Simulation summary

AuCd2GaO4 in Aem2 by SevenNet-0 (machine-learned potential) -> ω<sub>max</sub>(Γ) of the simulation cell 579.6 1/cm
RbCs<sub>3</sub>Br<sub>4</sub> in I4/mmm, tetragonal by HSE06 -> theoretical largest spacing between adjacent energy levels near the Fermi level 5.417 eV, theoretical E<sub>LUMO</sub> − E<sub>HOMO</sub> 5.417 eV